Calculated properties

crystal & symmetry & system & theory & remark & isotropic ¹³⁹La hyperfine coupling a [MHz] & axial ¹³⁹La hyperfine coupling b (A∥ = a + 2b) [MHz] \\
\hline
hexagonal La$_2$O$_3$ & P$\bar{3}$m1 & O vacancy, charge -2, spin 1, on the O site with 4 La at a mean 2.39 Å, about C3v symmetry, nucleus: La with 6 O at 2.42 to 2.81 Å, with the most spin & DD-PBE0 on HSE06 geometries & hardly checked against measurements for such a metal; the orbital term is left out, and may be large; the isotropic part lacks core polarization & 209 & 3.86 \\